First-principles data

We ran rVV10 on trigonal TaMoS3Se (P3m1) and found that its lowest zone-centre optic mode frequency (negative when imaginary) is 22.17 cm^-1. We ran PET-OMat-S (machine-learned potential) on MgCu4Al (F-43m) and found that its lowest zone-centre optic mode frequency (negative when imaginary) is 71.62 cm^-1. We ran HSEsol on Cs2KAuF6 (Fm-3m) (remark: doubtful: a missing or small moment may come from starting with too little spin, or none) and found that its lowest zone-centre optic mode frequency (negative when imaginary) is -2330 cm^-1. We ran EAM (force field) on tetragonal Ni7Al (I4/mmm) (+1.5% biaxial (100) strain at constant perpendicular cell length) and found that its lowest zone-centre optic mode frequency (negative when imaginary) is 150.1 cm^-1. We ran r2SCAN meta-GGA on Ba4Tl3InP4 (Cm) and found that its lowest zone-centre optic mode frequency (negative when imaginary) is 44.38 cm^-1. We ran r2SCAN meta-GGA on tetragonal Hf3MoRu2 (P4/mmm) and found that its lowest zone-centre optic mode frequency (negative when imaginary) is 75.88 cm^-1. We ran r2SCAN meta-GGA on cubic TaRh2In (Fm-3m) and found that its lowest zone-centre optic mode frequency (negative when imaginary) is 78.23 cm^-1. We ran GGA-PBEsol on Mg2SSe (I-42d) and found that its lowest zone-centre optic mode frequency (negative when imaginary) is 85.98 cm^-1, its average κL at 300 K is 10.49 W/(m K), its in-plane (⊥ c) lattice thermal conductivity at 300 K is 10.40 W/(m K), its lattice thermal conductivity in the c direction at 300 K is 10.65 W/(m K) and its isotopically pure lattice thermal conductivity κ_pure at 300 K, averaged over x, y and z is 10.92 W/(m K). When Mo3Cr (Immm) is calculated with GGA-PBEsol, the lowest zone-centre optic mode frequency (negative when imaginary) is 143.7 cm^-1. When RuRhPtAl3 (Amm2) (+3% biaxial strain in the (001) plane) is calculated with r2SCAN meta-GGA, the lowest zone-centre optic mode frequency (negative when imaginary) is 104.3 cm^-1. We ran HSE06 hybrid DFT on rhombohedral GdInO3 (R-3c) and found that its lowest zone-centre optic mode frequency (negative when imaginary) is -159.3 cm^-1. We ran GGA-PBEsol on tetragonal Au2AgZn (P4/mmm) (P = 16 GPa) and found that its lowest zone-centre optic mode frequency (negative when imaginary) is 80.25 cm^-1. We ran DFT-LDA on SiH3Br (Cmc21) (at 3 GPa) (remark: doubtful: it relaxed to a cell whose proportions differ from the given one's by over 8%) and found that its lowest zone-centre optic mode frequency (negative when imaginary) is 60.89 cm^-1. When trigonal BaCa2Br6 (P-31m) is calculated with GGA-PBEsol, the lowest zone-centre optic mode frequency (negative when imaginary) is 19.59 cm^-1, the mean high-frequency relative permittivity is 3.162, the long-wavelength refractive index n∞ averaged over polarisation directions is 1.778 and the ne − no is -0.020. When YTeH (C2/m) is calculated with r²SCAN+rVV10, the lowest zone-centre optic mode frequency (negative when imaginary) is -117.7 cm^-1. When Hf2MoN (Immm) is calculated with GGA-PBEsol, the lowest zone-centre optic mode frequency (negative when imaginary) is 121.0 cm^-1. When tetragonal TiTa2W3 (P4/mmm) is calculated with PET-MAD-S 1.6 (machine-learned potential), the lowest zone-centre optic mode frequency (negative when imaginary) is 67.67 cm^-1. When K2CaCdSb2 (P-4m2) (+2.4% uniaxial strain along [100]) is calculated with r2SCAN meta-GGA, the lowest zone-centre optic mode frequency (negative when imaginary) is 70.54 cm^-1. When SnO (Pmn21) (+2% biaxial strain in the (001) plane, other dimensions held) is calculated with r²SCAN+rVV10, the lowest zone-centre optic mode frequency (negative when imaginary) is 103.2 cm^-1. We ran optB88-vdW on tetragonal Ag2HgSnS4 (I-42m) (under uniaxial strain of +1% in the [001] direction) and found that its lowest zone-centre optic mode frequency (negative when imaginary) is 23.54 cm^-1. When trigonal W3VSi2C6 (P3m1) is calculated with r2SCAN meta-GGA, the lowest zone-centre optic mode frequency (negative when imaginary) is 40.37 cm^-1. When hexagonal V3N (P6_322) is calculated with r2SCAN meta-GGA, the lowest zone-centre optic mode frequency (negative when imaginary) is 69.04 cm^-1. When monoclinic In2Ga2AsP2Sb (P2) is calculated with r2SCAN meta-GGA, the lowest zone-centre optic mode frequency (negative when imaginary) is 58.04 cm^-1. When rhombohedral SrVF6 (R-3m) (+2% biaxial (11-20) strain at constant perpendicular cell length) is calculated with HSE06 hybrid DFT, the lowest zone-centre optic mode frequency (negative when imaginary) is 43.24 cm^-1. When orthorhombic Ti6Cd2Cu (Fmmm) (under uniaxial strain of +2.25% in the [010] direction) is calculated with r2SCAN meta-GGA, the lowest zone-centre optic mode frequency (negative when imaginary) is 85.57 cm^-1. We ran GGA-PBEsol on C54 TiSi2 (Fddd) (under uniaxial strain of +1.2% in the [100] direction) and found that its lowest zone-centre optic mode frequency (negative when imaginary) is 182.6 cm^-1. We ran SOGGA on monoclinic HgZn3S2Se2 (Pm) and found that its lowest zone-centre optic mode frequency (negative when imaginary) is 30.67 cm^-1. We ran GFN1-xTB (tight binding) on orthorhombic Nb (Fddd) (under biaxial strain of +0.75% in the (010) plane) (remark: doubtful: it relaxed to a cell whose proportions differ from the given one's by over 8%) and found that its lowest zone-centre optic mode frequency (negative when imaginary) is 54.43 cm^-1. We ran GGA-PBEsol on hexagonal BaPtTe (P6_3/mmc) and found that its lowest zone-centre optic mode frequency (negative when imaginary) is 46.98 cm^-1. We ran MACE-MPA-0+D3(BJ) (machine-learned potential) on monoclinic In2Se2S (Cm) and found that its lowest zone-centre optic mode frequency (negative when imaginary) is 24.97 cm^-1. When tetragonal Sc3WRu4 (P4/mmm) is calculated with HSE06 hybrid DFT, the lowest zone-centre optic mode frequency (negative when imaginary) is 69.84 cm^-1. We ran MACE-MPA-0 (machine-learned potential) on tetragonal Ti2Pt2NiCuAl2 (P-4m2) and found that its lowest zone-centre optic mode frequency (negative when imaginary) is -53.98 cm^-1.